amorphous InGaZnO4 (cooled at 270 K/ps), O atom (bonded to 1 Ga and 3 Zn; 3.00 Å from the defect) at an O vacancy holding one H (charge +1; as H on metal; the missing O was bonded to 2 In and 2 Zn; nearest metals Zn at 2.0 Å, Zn at 2.0 Å, In at 2.1 Å, Zn at 3.2 Å and Ga at 3.3 Å) / r2SCAN meta-GGA (remark: such values missed their lab check; a learned potential made the glass; includes a lasting rearrangement of the glass) / quadrupole coupling C_Q of ¹⁷O -3.40 MHz / field-gradient asymmetry η 0.28